DFT results

## amorphous HfO2 slab with an areal density of 6.7 OH per nm², etch step *Hf + *OH + HF(g) → *Hf-F + H2O(g) (HF turning OH into H2O), lateral cell area of 1.19 nm²
ωB97M-V//r2SCAN+rVV10 results
remark: not checked against measurements; a better way to the gas may need less; one patch of a glass that a learned potential made; other bonds change too
effective activation energy Ea,eff (largest uphill climb from any state to a later one, desorption included): 0.94 eV

## bare (0001) surface of α-Al2O3, etch step *OH + *OH → *O + H2O(g) (H2O forming from OH and a neighbouring OH; once the site has reacted with 2 HF), lateral cell area of 1.37 nm²
r2SCAN+rVV10 results
remark: not checked against measurements; a better way to the gas may need less; the initial surface may have a lower form
effective activation energy Ea,eff (largest uphill climb from any state to a later one, desorption included): 2.92 eV

## carbon ingress at the Al/Sc-terminated (111) face of Al3Sc, 1.1 × 10¹⁴ C atoms/cm², migration from the most favorable site no deeper than 2.15 Å to the most favorable one 2.15–4.3 Å deep
BEEF-vdW on rescaled rev-vdW-DF2 geometries results
remark: not checked against measurements
overall classical barrier height (ZPE excluded): 1.98 eV

## H ingress at the Si-terminated (111) face of CoSi2, 10.1 H/nm² adlayer (5/cell), weakest-bound atom, subsurface ≤ 2.58 Å deep → 2.58–5.16 Å deep, most stable site of each range, rest on the surface
BEEF-vdW on rescaled rev-vdW-DF2 geometries results
remark: not checked against measurements; the thin clean slab is slightly more stable with its upper planes slid
overall classical barrier height (ZPE excluded): 0.19 eV